Calculated properties

## Sn-doped Σ5 (210)[001] symmetric tilt grain boundary of bcc Mo, one solute atom per 0.89 nm²
PBEsol results
remark: only its sign in r2SCAN was checked against measurements
change in ideal work of separation per segregant atom, Rice-Wang thermodynamic model, segregant at its most favourable site on either fracture surface (negative if embrittling): -2.06 eV

## first transition state (TS1) for breaking the Si-N bond of the Si3N4 model cluster SiF3-N(SiH3)2 with H3PO4 in water, 3 further explicit waters, etchant at 1 mol/L, associative path; at this point: Si-O forms
B3LYP-D4/C-PCM results
Si-N bond distance (bond to the leaving group): 1.688 Å
absolute value of the imaginary frequency: 55 1/cm
incipient Si–O bond length: 2.447 Å
entering group–reaction centre–leaving group angle: 80 °

## C substitutional at the Se site of freestanding single-layer 1T-HfSe2
HSE06 results
remark: such sites, shapes and spins missed their lab check
net magnetic moment from spin at q = +2: 0.0 Bohr magnetons
nearest-neighbour C–Se distance in charge state +2: 2.08 Å
C Bader charge, charge state +2: -1.20 e
net magnetic moment from spin at q = +1: 1 Bohr magnetons
nearest-neighbour C–Se distance in charge state +1: 1.99 Å
C Bader charge, charge state +1: -1.27 e

## gas-phase dissociation Sb(OEt)3 → Sb(OEt)2 + OEt
r2SCAN-D4//ωB97X-D3(BJ) results
remark: not checked against measurements; a structure keeps a stray imaginary mode
bond cleavage energy at 0 K: 3.04 eV